Calculated properties

Crystal & Symmetry & Case & Method & Remark & Result \\
\hline
hexagonal Ru (ruthenium) & P6_3/mmc, No. 194 & cleavage fracture on a (0001) plane decorated with Ta_Ru substitutional defects, 1 Ta per 3 primitive in-plane unit cells (planar density 5.26 × 10¹⁴ cm⁻²), electrically neutral cell, fracture plane between layers initially 2.13 Å apart & PBEsol on rescaled r2SCAN geometries & not checked against measurements & relaxed work of separation W_sep (both surfaces combined) 5.81 J/m2 \\
cubic BeSe (beryllium selenide) & F-43m, No. 216 & mode I cleavage on (100), stepped cut, 5.17 × 5.17 Å cell & r2SCAN & not checked against measurements; may depend on the slab's thickness & relaxed cleavage energy (sum over both faces, most stable structure found in r2SCAN) 1.882 J/m2 \\
cubic GaP (gallium phosphide) & F-43m, No. 216 & mode I cleavage on (111), stepped cut, 7.71 Å × 7.71 Å cell with a cell angle of 60° & HSE06 on r2SCAN geometries & not checked against measurements; may depend on the slab's thickness & relaxed cleavage energy (sum over both faces, most stable structure found in r2SCAN) 2.25 J/m2 \\
cubic PbTe (lead telluride) & Fm-3m, No. 225 & mode I cleavage on (110), cleaved between atomic layers 2.31 Å apart, each surface terminated by both Pb and Te & PBEsol on rescaled r2SCAN geometries & not checked against measurements; may depend on the slab's thickness & ideal work of separation to form two surfaces relaxed with (1×1) periodicity 0.882 J/m2 \\
hexagonal Si (silicon) & P6_3/mmc, No. 194 & mode I cleavage on (0001), hexagonal-diamond structure, cut between atomic planes 2.37 Å apart, reconstructed in a cell of 3.83 × 6.63 Å & HSE06 on r2SCAN geometries & not checked against measurements; may depend on the slab's thickness & relaxed cleavage energy (sum over both faces, most stable structure found in r2SCAN) 2.98 J/m2 \\
rhombohedral LiTaO3 (lithium tantalate) & R3c, No. 161 & mode I cleavage on (01-12), LiNbO3 structure, interlayer spacing of 1.03 Å at the cleavage plane before separation, one face Li-terminated and the other O-terminated & PBEsol on rescaled r2SCAN geometries & not checked against measurements; may depend on the slab's thickness & ideal work of separation to form two surfaces relaxed with (1×1) periodicity 2.08 J/m2; ideal work of separation W_sep to create two unrelaxed surfaces 3.41 J/m2 \\
cubic PbSe (lead selenide) & Fm-3m, No. 225 & mode I cleavage on (111), stepped cut, 4.37 × 7.57 Å cell & r2SCAN & not checked against measurements; may depend on the slab's thickness & relaxed cleavage energy (sum over both faces, most stable structure found in r2SCAN) 0.756 J/m2 \\
tetragonal IrO2 (iridium oxide) & P4_2/mnm, No. 136 & mode I cleavage on (110), rutile structure, cleaved between atomic layers 0.74 Å apart, both surfaces O-terminated & PBEsol on rescaled r2SCAN geometries & not checked against measurements; may be of another magnetic state & ideal work of separation to form two surfaces relaxed with (1×1) periodicity 3.40 J/m2; ideal work of separation W_sep to create two unrelaxed surfaces 3.56 J/m2; rigid-block cohesive strength estimated at the separation of maximum traction in r2SCAN 34.7 GPa \\
cubic ZrN (zirconium nitride) & Fm-3m, No. 225 & mode I cleavage on (111), stepped cut, 6.49 Å × 6.49 Å cell with a cell angle of 60° & r2SCAN & not checked against measurements; r2SCAN probably overstates the clean faces' magnetism & relaxed cleavage energy (sum over both faces, most stable structure found in r2SCAN) 5.16 J/m2 \\
orthorhombic Si2N2O (disilicon dinitride oxide) & Cmc2_1, No. 36 & mode I cleavage on (100), sinoite, lattice a > b > c, cut with one atomic plane's atoms distributed over both faces, O outermost on each & r2SCAN & not checked against measurements; may depend on the slab's thickness; the clean faces are a reconstruction, which may need heat to form; the slab may have begun to change phase, so it may depend on the thickness & ideal work of separation to form two surfaces relaxed with (1×1) periodicity 4.54 J/m2 \\
cubic CdSe (cadmium selenide) & F-43m, No. 216 & mode I cleavage on (100), stepped cut, 6.13 × 6.13 Å cell & HSE06 on r2SCAN geometries & not checked against measurements; may depend on the slab's thickness & relaxed cleavage energy (sum over both faces, most stable structure found in r2SCAN) 0.868 J/m2 \\
MoP & P-6m2 & cleavage on the (11-20) plane, WC-type structure, cut between atomic planes 1.62 Å apart, with Mo and P outermost on both sides & PBEsol on rescaled r2SCAN geometries & not checked against measurements; may be of another magnetic state; may depend on the slab's thickness & ideal work of separation to form two surfaces relaxed with (1×1) periodicity 5.53 J/m2 \\
cubic AlSb (aluminum antimonide) & F-43m, No. 216 & mode I cleavage on (100), stepped cut, 6.18 × 6.18 Å cell & r2SCAN+rVV10 on r2SCAN geometries & not checked against measurements; the clean faces are a reconstruction, which may need heat to form; may depend on the slab's thickness & relaxed cleavage energy (sum over both faces, most stable structure found in r2SCAN) 1.963 J/m2 \\
cubic Rh (rhodium) & Fm-3m, No. 225 & cleavage fracture on a (111) plane decorated with Ta_Rh substitutional defects, 1 Ta per 4 primitive in-plane unit cells (planar density 4.0 × 10¹⁴ cm⁻²), electrically neutral cell, fracture plane between layers initially 2.19 Å apart & PBEsol on rescaled r2SCAN geometries & not checked against measurements; may be of another magnetic state & relaxed work of separation W_sep (both surfaces combined) 5.16 J/m2 \\
orthorhombic ZrSi2 (zirconium disilicide) & Cmcm, No. 63 & mode I cleavage on (001), C49, cell axes c < a < b, cleavage between planes separated by 1.83 Å, each surface exposing both Zr and Si & PBEsol on rescaled r2SCAN geometries & not checked against measurements & ideal work of separation to form two surfaces relaxed with (1×1) periodicity 3.40 J/m2; ideal work of separation W_sep to create two unrelaxed surfaces 3.68 J/m2; rigid-block cohesive strength estimated at the separation of maximum traction in r2SCAN 30.9 GPa \\
TiSi2 & Cmcm & cleavage on the (011) plane, C49 structure, axes a < c < b, a corrugated cut whose sides interlock by 0.40 Å, with Si outermost on both sides & r2SCAN+rVV10 on r2SCAN geometries & not checked against measurements & ideal work of separation to form two surfaces relaxed with (1×1) periodicity 3.85 J/m2 \\
trigonal HfS2 (hafnium disulfide) & P-3m1, No. 164 & mode I cleavage on (0001), 1T, cut between planes spaced 3.00 Å apart, S on both fracture faces & r2SCAN+rVV10 & not checked against measurements & ideal work of separation to form two surfaces relaxed with (1×1) periodicity 0.314 J/m2; ideal work of separation W_sep to create two unrelaxed surfaces 0.314 J/m2; maximum traction under rigid separation 1.52 GPa; opening displacement at peak traction 0.6 Å \\
tetragonal BaTiO3 (barium titanate) & P4mm, No. 99 & mode I cleavage on (110), tetragonal perovskite, cut through one atomic plane with its atoms divided between the two faces, O-terminated on both & PBEsol on rescaled r2SCAN geometries & not checked against measurements; in r2SCAN the structure is unstable, or nearly so, even before it's strained; may depend on the slab's thickness & ideal work of separation to form two surfaces relaxed with (1×1) periodicity 2.33 J/m2 \\
hexagonal AlN (aluminum nitride) & P6_3mc, No. 186 & mode I cleavage on (10-11), wz, cut across an interplanar spacing of 0.39 Å, Al outermost on each side & PBEsol on rescaled r2SCAN geometries & not checked against measurements; may depend on the slab's thickness & ideal work of separation to form two surfaces relaxed with (1×1) periodicity 6.66 J/m2; ideal work of separation W_sep to create two unrelaxed surfaces 8.31 J/m2 \\
WC & P-6m2 & cleavage on the (01-12) plane, WC-type structure, with a stepped cut in a cell of 5.79 × 5.82 Å & r2SCAN & not checked against measurements; r2SCAN probably overstates the clean faces' magnetism & relaxed cleavage energy (sum over both faces, most stable structure found in r2SCAN) 8.06 J/m2 \\
TaN & P-6m2 & cleavage on the (01-12) plane, WC-type structure, cut between atomic planes 0.42 Å apart, with N outermost on one side and Ta on the other & r2SCAN & not checked against measurements; r2SCAN probably overstates the clean faces' magnetism & ideal work of separation to form two surfaces relaxed with (1×1) periodicity 6.63 J/m2; ideal work of separation W_sep to create two unrelaxed surfaces 8.81 J/m2; maximum traction under rigid separation 72.2 GPa; opening displacement at peak traction 0.52 Å; rigid decohesion energy per bond crossing the cleavage plane 1.57 eV \\
cubic HfC (hafnium carbide) & Fm-3m, No. 225 & mode I cleavage on (110), stepped cut, 4.64 × 6.56 Å cell & r2SCAN+rVV10 on r2SCAN geometries & not checked against measurements & relaxed cleavage energy (sum over both faces, most stable structure found in r2SCAN) 6.43 J/m2 \\
cubic CoAl (cobalt aluminide) & Pm-3m, No. 221 & mode I cleavage on (211), cleaved between atomic layers 1.15 Å apart, each surface terminated by both Co and Al & RPBE on rescaled r2SCAN geometries & not checked against measurements & ideal work of separation to form two surfaces relaxed with (1×1) periodicity 4.65 J/m2 \\
BeTe & F-43m & cleavage on the (100) plane, cut between atomic planes 1.42 Å apart, with Be outermost on one side and Te on the other & r2SCAN+rVV10 on r2SCAN geometries & not checked against measurements; the clean faces are a reconstruction, which may need heat to form; may depend on the slab's thickness & ideal work of separation to form two surfaces relaxed with (1×1) periodicity 3.54 J/m2 \\
rhombohedral Al2O3 (alumina) & R-3c, No. 167 & mode I cleavage on (10-14), corundum-type structure, a cut that shares one atomic plane's atoms between the two sides, with O outermost on both sides & r2SCAN+rVV10 on r2SCAN geometries & not checked against measurements & ideal work of separation to form two surfaces relaxed with (1×1) periodicity 5.25 J/m2 \\
Sc & P63/mmc & cleavage on the (10-11) plane, cut between atomic planes 2.10 Å apart & PBEsol on rescaled r2SCAN geometries & not checked against measurements & ideal work of separation to form two surfaces relaxed with (1×1) periodicity 2.70 J/m2; ideal work of separation W_sep to create two unrelaxed surfaces 2.78 J/m2; rigid-block cohesive strength estimated at the separation of maximum traction in r2SCAN 11.6 GPa \\
rhombohedral Sb (antimony) & R-3m, No. 166 & mode I cleavage on (0001), A7 lattice, split between adjacent planes of atoms spaced 2.37 Å apart & r2SCAN+rVV10 on r2SCAN geometries & not checked against measurements & ideal work of separation to form two surfaces relaxed with (1×1) periodicity 0.593 J/m2; ideal work of separation W_sep to create two unrelaxed surfaces 0.590 J/m2; rigid-block cohesive strength estimated at the separation of maximum traction in r2SCAN 2.41 GPa \\
PtSi & Pnma & cleavage on the (001) plane, MnP-type structure, axes b < a < c, cut between atomic planes 0.98 Å apart, with Si outermost on both sides, reconstructed in a cell of 5.61 × 7.22 Å & RPBE on rescaled r2SCAN geometries & not checked against measurements; in r2SCAN the structure is unstable, or nearly so, even before it's strained & relaxed cleavage energy (sum over both faces, most stable structure found in r2SCAN) 2.17 J/m2 \\
orthorhombic NiAl3 (nickel trialuminide) & Pnma, No. 62 & mode I cleavage on (001), cementite-type structure, axes c < a < b, cut between atomic planes 1.10 Å apart, with Al outermost on both sides & r2SCAN & not checked against measurements & ideal work of separation to form two surfaces relaxed with (1×1) periodicity 2.92 J/m2; ideal work of separation W_sep to create two unrelaxed surfaces 3.20 J/m2; maximum traction under rigid separation 21.4 GPa; opening displacement at peak traction 0.54 Å; rigid decohesion energy per bond crossing the cleavage plane 0.48 eV \\
Mo & Im-3m & cleavage through a sheet of Rh on Mo sites in the (100) plane, 2.52 Rh per nm² or 1 per 4 primitive cells of the plane, neutral cell, cut between atomic planes 1.58 Å apart & r2SCAN & not checked against measurements; r2SCAN probably overstates the clean faces' magnetism & relaxed work of separation W_sep (both surfaces combined) 6.04 J/m2 \\